Calculated properties

1. Ba2NiSbO6 in Fm-3m, tin replacing antimony (Sn_Sb), site fraction 1/4: BLYP (remark: doubtful: it includes the strain energy of another functional's geometry) substitutional energy 0.03 eV
2. Nb4Cr4CN3 in Amm2, sulfur replacing nitrogen (S_N) (site 2 of 2), site fraction 1/6: OFR2 (remark: doubtful: it includes the strain energy of another functional's geometry) substitutional energy 3.26 eV
3. K2ScBiTe4 in P2/m, iodine replacing tellurium (I_Te) (next to 2 Bi, 3 K and 1 Sc), site fraction 1/16: GGA-PBEsol (remark: doubtful) substitutional energy 0.15 eV
4. BeCdSn2As4 in I-4, silicon replacing tin (Si_Sn) (site 2 of 2), site fraction 1/8: r²SCAN substitutional energy -0.02 eV
5. PdNiZn5 in P4/mmm, iron replacing nickel (Fe_Ni), site fraction 1/4: HSE06 (remark: doubtful) substitutional energy 1.30 eV
6. NbPdCu4 in F-43m, molybdenum replacing niobium (Mo_Nb), site fraction 1/4: r²SCAN substitutional energy 1.51 eV
7. Mg9Si5 in P63/m, nickel replacing magnesium (Ni_Mg) (11-fold site), site fraction 1/18: MS-PBEl (remark: doubtful: it includes the strain energy of another functional's geometry) substitutional energy 1.12 eV
8. Tl2ZnSnSe4 in I-42m, cadmium replacing zinc (Cd_Zn), site fraction 1/4: r2SCAN+SOC substitutional energy 0.08 eV
9. Rh3NiAl4 in P4/mmm, Ir substituting for Rh (14-fold site), 1 in 12: vdW-DF-C09 (remark: doubtful: it includes the strain energy of another functional's geometry) substitutional energy 0.17 eV
10. Cd2ZnSe3 in P31m, tellurium replacing selenium (Te_Se) (next to 3 Cd and 1 Zn), site fraction 1/18: GGA-PBEsol substitutional energy 0.63 eV
11. AuSb3Se3 in P21/m, silicon replacing antimony (Si_Sb) (next to 2 Au and 3 Se), site fraction 1/12: PET-MAD-S 1.6 (machine-learned potential) substitutional energy 0.31 eV
12. TiPt4Se5Te5 in P3m1, sulfur replacing tellurium (S_Te) (site 2 of 5), site fraction 1/15: MACE-MPA-0 (machine-learned potential) (remark: doubtful: it includes the strain energy of another functional's geometry) substitutional energy 0.04 eV
13. Ca2Pd3Si in R-3m, germanium replacing silicon (Ge_Si), site fraction 1/4: r2SCAN+rVV10 substitutional energy 0.07 eV
14. TaRuNi4 in F-43m, rhodium replacing ruthenium (Rh_Ru), site fraction 1/4: GGA-PBEsol substitutional energy -0.61 eV
15. CaPd4Ge2 in P42/mnm, lithium replacing palladium (Li_Pd), site fraction 1/16: optB88-vdW (remark: doubtful: it includes the strain energy of another functional's geometry) substitutional energy -0.05 eV
16. Li2CuRhO4 in P2/m, aluminum replacing copper (Al_Cu), site fraction 1/4: LDA (remark: doubtful: it includes the strain energy of another functional's geometry) substitutional energy -6.54 eV
17. IrSiTa in Pnma, Bi replacing Ir, 1 of 8 replaced: LDA (remark: doubtful: it includes the strain energy of another functional's geometry) substitutional energy 6.96 eV
18. Pb5SnTe6 in P2/m, antimony replacing tellurium (Sb_Te) (site 2 of 4), site fraction 1/12: PET-OMat-S (machine-learned potential) substitutional energy 1.06 eV
19. Sc3Te4 in Cmmm, chlorine replacing tellurium (Cl_Te) (5-fold site), site fraction 1/16: HSE06 (remark: doubtful: it includes the strain energy of another functional's geometry) substitutional energy 0.25 eV
20. YCu6Ga6 in C2/m, mercury replacing gallium (Hg_Ga) (site 3 of 3), site fraction 1/12: r²SCAN substitutional energy 0.86 eV
21. ordered Ba0.75Sr0.25 in P-6m2, cesium replacing barium (Cs_Ba) (next to 12 Ba), site fraction 1/27: r2SCAN+SOC (remark: doubtful: it includes the strain energy of another functional's geometry) substitutional energy 0.57 eV
22. B3 beryllium selenide, tin replacing beryllium (Sn_Be), site fraction 1/16: LAK (remark: doubtful: it includes the strain energy of another functional's geometry) substitutional energy 3.85 eV
23. B1 zirconium nitride, silver replacing zirconium (Ag_Zr), site fraction 1/27: r²SCAN substitutional energy 4.96 eV
24. InGa2TeSe2 in P3m1, bismuth replacing tellurium (Bi_Te) (site 2 of 2), site fraction 1/8: LDA (remark: doubtful: it includes the strain energy of another functional's geometry) substitutional energy 1.38 eV
25. La6IrCo in R-3, palladium replacing cobalt (Pd_Co), site fraction 1/4: r²SCAN substitutional energy -1.31 eV
26. CdZnSeTe in Pmn21, In substituting for Zn, 1 in 8: HSE06 substitutional energy 1.32 eV
27. clausthalite (lead selenide), tellurium replacing lead (Te_Pb), site fraction 1/16: TM (remark: doubtful: it includes the strain energy of another functional's geometry) substitutional energy 1.99 eV
28. BaCo2S3 in Cmcm, bromine replacing sulfur (Br_S) (4-fold site), site fraction 1/12: GGA-PBEsol substitutional energy 1.53 eV
29. ordered Sn0.0625Ge0.75Si0.1875 in Pm, aluminum replacing germanium (Al_Ge) (site 9 of 12), site fraction 1/24: LDA substitutional energy 0.41 eV
30. BaRh2Zn2 in I4/mmm, Cs substituting for Ba, 1 in 5: GGA-PBEsol substitutional energy 2.68 eV
31. MgIrAgIn in F-43m, Cu substituting for Ag, 1 in 8: HSE06 (remark: doubtful: it includes the strain energy of another functional's geometry) substitutional energy -0.08 eV
32. Pb4CdSe2Te3 in Cm, P substituting for Se (next to 3 Cd and 3 Pb), 1 in 6: LDA (remark: doubtful: it includes the strain energy of another functional's geometry) substitutional energy 1.57 eV